DFT results

crystal & space group & functional & result \\
\hline
Pb2HfS4 & Pbam & r2SCAN+rVV10 & c-axis electron effective mass 0.42 m_e; electron mass parallel to the a-axis 1.3 m_e; electron effective mass along the b axis 1.4 m_e \\
Sc6Zn2CO & Fm-3m & DFT-r2SCAN & spectral position of the reflectivity minimum 400 nm; minimum reflectance of the dip 39 % \\
PrNi2Ge2 & I4/mmm & DFT-r2SCAN & bulk modulus B0 120 GPa \\
FeNi12Al3 & P4/mmm & DFT-r2SCAN & μ_0M_s 0.54 T; DOS spin polarization at EF -55 % \\